With r²SCAN ΔSCF on r²SCAN+rVV10 geometries, we obtain for a surface Ru atom (bonded to H and 9 Ru; level with the adsorbate-free surface's top heavy atom; one of 2 alike) beside reacted SiHCl3 (split into Cl2Si (on Ru), H (on Ru) and Cl (on Ru)) on clean (0001) surface of ruthenium (coverage 0.99 per nm²) (remark: its lab check passed, but had no case like this; other products may be lower) a binding energy of the Ru 3d5/2 photoemission line (zero at the Fermi level, calibrated using one measured line) of 279.59 eV, a Ru 3d5/2 core-level shift with respect to the substrate line of -0.40 eV, a Ru 3d5/2 XPS shift due to initial-state effects, measured from the substrate's own peak of -0.31 eV and a Ru 3d5/2 XPS shift due to final-state effects, measured from the substrate's own peak of -0.09 eV.